DFT results

Calculations on the B-Ga pair (B_Mg–Ga_Mg) in rock-salt MgO (in its lowest form at each charge) with HSE (remark: not checked against measurements) yield a (2+/0) thermodynamic transition level above the valence band edge of 5.10 eV, a pressure coefficient of the (+2/0) charge transition level with respect to the valence band edge of 35 meV/GPa and a pressure derivative of the (+2/0) level depth below the conduction-band minimum of 29 meV/GPa.

With rev-vdW-DF2//r2SCAN+rVV10, we obtain for the etch step (*N)Si(OH)3 + H2O(g) → *NH + Si(OH)4(g) (H2O breaking the last Si-N back bond, with a neighbouring group of the surface as the proton's relay; once the site has reacted with 2 H2O) on amorphous Si₃N₄ with NH₂ and NH surface densities of 4.3 and 4.3 nm⁻² (at the Si that starts bonded to O at 1.62, O at 1.64, O at 1.64 and N at 1.75 Å, whose 1.75 Å bond breaks, 1.16 nm² cell) (remark: r2SCAN+rVV10 missed its lab check on barriers; its edge-sharing tetrahedra may be unusually reactive; one patch of a glass that a learned potential made; one site of one small amorphous model; the surface is metastable, as it has a lower form) a reaction barrier measured from the adsorbed initial state of 1.31 eV, a transition-state energy relative to the separated reactants of 0.76 eV, a reverse activation energy relative to the adsorbed products of 1.60 eV and an overall barrier height (greatest energy of any state above any preceding one, desorption steps included) of 1.31 eV.